{"compound": "Y2Pt6P", "space_group": "C2/m", "system": "neutral Pt self-interstitial, 36-atom host supercell, chemical potentials taken from the elemental phases", "method": "HSE", "remark": "doubtful: it includes the strain energy of another functional's geometry", "defect formation enthalpy ΔHf [eV]": 2.4}
{"compound": "HfTa2SnSe8", "space_group": "P2/m", "system": "neutral Ta self-interstitial, 36-atom host supercell, chemical potentials taken from the elemental phases", "method": "r2SCAN-L", "remark": "doubtful: it includes the strain energy of another functional's geometry", "defect formation enthalpy ΔHf [eV]": 0.3}
{"compound": "NbMoSe2Te2", "space_group": "P-6m2", "system": "neutral Mo-on-Te antisite, 24-atom cell, from the pure elements", "method": "r²SCAN", "remark": "doubtful: it includes the strain energy of another functional's geometry", "defect formation enthalpy ΔHf [eV]": 3.6}
{"compound": "Mo3SnS6Se2", "space_group": "P3m1", "system": "neutral Mo-site vacancy (site 3 of 3), 36-atom host supercell, chemical potentials taken from the elemental phases", "method": "r2SCAN+rVV10", "defect formation enthalpy ΔHf [eV]": 5.9}
{"compound": "HfTa2Nb2C5", "space_group": "R-3m", "system": "neutral Hf-site vacancy, 40-atom host supercell, chemical potentials taken from the elemental phases", "method": "PET-OMat-S (machine-learned potential)", "defect formation enthalpy ΔHf [eV]": 6.1}
{"compound": "TbCo3B2", "space_group": "P6/mmm", "system": "neutral Co vacancy, 36-atom cell, from the pure elements", "method": "MACE-MPA-0 (machine-learned potential)", "defect formation enthalpy ΔHf [eV]": 2.4}
{"compound": "TiPt4Pd3Si8", "space_group": "Pm", "system": "neutral Si vacancy (site 7 of 8), 32-atom cell, from the pure elements", "method": "DFT-LDA", "remark": "doubtful: it includes the strain energy of another functional's geometry", "defect formation enthalpy ΔHf [eV]": 2.0}
{"compound": "Pt2Au13", "space_group": "P-1", "system": "neutral Au-site vacancy (site 4 of 7), in the gold-rich limit, using a cell of 30 atoms", "method": "r²SCAN", "defect formation enthalpy ΔHf [eV]": 0.6}
{"compound": "Mo4S2Se5Te", "space_group": "P3m1", "system": "neutral Mo-on-Se antisite (site 3 of 5), 36-atom cell, from the pure elements", "method": "rev-vdW-DF2", "defect formation enthalpy ΔHf [eV]": 4.5}
{"compound": "Rh2Ga5", "space_group": "P-1", "system": "neutral Rh on the Ga site (12-fold site), in the gallium-rich limit, using a cell of 28 atoms", "method": "r2SCAN+SOC", "remark": "doubtful: it includes the strain energy of another functional's geometry", "defect formation enthalpy ΔHf [eV]": 2.1}
{"compound": "SnSi13", "space_group": "I-4m2", "system": "neutral H at an interstitial site, in the tin-rich limit, using a cell of 28 atoms", "method": "HSE", "remark": "doubtful: it includes the strain energy of another functional's geometry", "defect formation enthalpy ΔHf [eV]": 1.6}
{"compound": "Rb2ReFCl5", "space_group": "I4mm", "system": "neutral Rb vacancy, 36-atom cell, from the pure elements", "method": "r²SCAN", "remark": "doubtful: the cell's symmetry or starting geometry may have kept it from a lower structure", "defect formation enthalpy ΔHf [eV]": 4.6}
{"compound": "Ca3Au4Zn2In2", "space_group": "P-3m1", "system": "neutral Au on the In site, 33-atom host supercell, chemical potentials taken from the elemental phases", "method": "N12", "remark": "doubtful: it includes the strain energy of another functional's geometry", "defect formation enthalpy ΔHf [eV]": 0.3}
{"compound": "NaBa3SbO6", "space_group": "R-3c", "system": "neutral Sb-site vacancy, 44-atom host supercell, chemical potentials taken from the elemental phases", "method": "TPSS", "remark": "doubtful: it includes the strain energy of another functional's geometry", "defect formation enthalpy ΔHf [eV]": 11.6}
{"compound": "AuSnSb", "space_group": "P3m1", "system": "neutral Au-site vacancy, 27-atom host supercell, chemical potentials taken from the elemental phases", "method": "GGA-PBEsol", "remark": "doubtful: the cell, or its vacuum, may be too small for this result", "defect formation enthalpy ΔHf [eV]": 0.7}
{"compound": "Y2Sc3AlN6", "space_group": "C2", "system": "neutral N-site vacancy (site 1 of 3), 48-atom host supercell, chemical potentials taken from the elemental phases", "method": "r²SCAN", "defect formation enthalpy ΔHf [eV]": 3.5}
{"compound": "Mo2IrRh", "space_group": "Pmm2", "system": "neutral Mo on the Rh site, 32-atom host supercell, chemical potentials taken from the elemental phases", "method": "DFT-LDA", "remark": "doubtful: it includes the strain energy of another functional's geometry", "defect formation enthalpy ΔHf [eV]": 1.3}
{"compound": "Sn3GeO5", "space_group": "P21", "system": "neutral Sn-site vacancy (site 3 of 3), 36-atom host supercell, chemical potentials taken from the elemental phases", "method": "optB86b-vdW", "remark": "doubtful: it includes the strain energy of another functional's geometry", "defect formation enthalpy ΔHf [eV]": 2.9}
{"compound": "ZrAuGe2", "space_group": "P4/mmm", "system": "neutral Ge on the Au site, 32-atom host supercell, chemical potentials taken from the elemental phases", "method": "MACE-MPA-0 (machine-learned potential)", "defect formation enthalpy ΔHf [eV]": 0.7}
{"compound": "In3Sn", "space_group": "P4/mmm", "system": "neutral In-site vacancy (site 1 of 2), in the indium-rich limit, using a cell of 32 atoms", "method": "r2SCAN+D3(BJ)", "remark": "doubtful", "defect formation enthalpy ΔHf [eV]": 0.3}
{"compound": "RbMgBO3", "space_group": "P213", "system": "neutral Mg vacancy, 24-atom cell, from the pure elements", "method": "HSE", "remark": "doubtful: it includes the strain energy of another functional's geometry", "defect formation enthalpy ΔHf [eV]": 9.5}
{"compound": "Ga8PAs4Sb3", "space_group": "Cm", "system": "neutral P on the Sb site (site 1 of 3), 32-atom host supercell, chemical potentials taken from the elemental phases", "method": "revTPSS", "remark": "doubtful: it includes the strain energy of another functional's geometry", "defect formation enthalpy ΔHf [eV]": -0.4}
{"compound": "Zn6S5Se", "space_group": "C222", "system": "neutral Zn self-interstitial, 24-atom host supercell, chemical potentials taken from the elemental phases", "method": "GGA-PBEsol", "defect formation enthalpy ΔHf [eV]": 3.4}
{"compound": "Ni2AuGa", "space_group": "P4/mmm", "system": "neutral Au-site vacancy, 32-atom host supercell, chemical potentials taken from the elemental phases", "method": "MACE-MPA-0 (machine-learned potential)", "defect formation enthalpy ΔHf [eV]": 1.1}